Computed values

We ran r²SCAN on Al<sub>10</sub>Ag<sub>3</sub>Na<sub>4</sub>Si<sub>4</sub> (I4/mmm, #139) and found that its shear modulus is 28 GPa and its Young's modulus is 73 GPa.

We ran r²SCAN on clinobarylite (Be<sub>2</sub>BaSi<sub>2</sub>O<sub>7</sub>) and found that its shear modulus is 70 GPa and its Young's modulus is 168 GPa.